Compound & Symmetry & Method & Remark & ΔHf [eV atom⁻¹] \\
\hline
Zr2TiS6 & C2/m & optB88-vdW & doubtful: it includes the strain energy of another functional's geometry & -1.67 \\
ordered Mg0.6Zn0.1Cd0.3 & Cm & PET-MAD-S 1.6 (machine-learned potential) & - & -0.05 \\
Sc5InN6 & P-3m1 & DFT-r2SCAN & - & -1.82 \\
TaSn3C & Pm-3m & TM & - & 1.03 \\